{"formula": "hexagonal Ni6CuIn5", "sg": "P-6m2, #187", "case": "Co(Ni) defect, substitution level 1/18", "xc": "PBEsol", "substitution energy E_sub [eV]": 0.60}
{"formula": "TiCu2Al", "sg": "Fm-3m", "case": "V substituting for Ti, 1 in 8", "xc": "r2SCAN", "substitution energy E_sub [eV]": 1.02}
{"formula": "TaNb3Al12", "sg": "P2/m", "case": "Ga substituting for Al (site 1 of 6), 1 in 24", "xc": "optB86b-vdW", "remark": "doubtful: it includes the strain energy of another functional's geometry", "substitution energy E_sub [eV]": 0.06}
{"formula": "Hf3Pt4Si4", "sg": "C2/m", "case": "Ge substituting for Si (next to 3 Hf and 6 Pt), 1 in 12", "xc": "BEEF-vdW", "remark": "doubtful: it includes the strain energy of another functional's geometry", "substitution energy E_sub [eV]": 0.79}